r2SCAN+D3(BJ) gives W2Re2S5Te3 (space group P3m1) (-1% (0001) biaxial strain) a N(E) within ~0.4 eV of EF of 0.330 states/eV per atom, a strain energy per atom of 2.727 meV per atom and an average in-plane stress (tensile positive) of -2.259 GPa.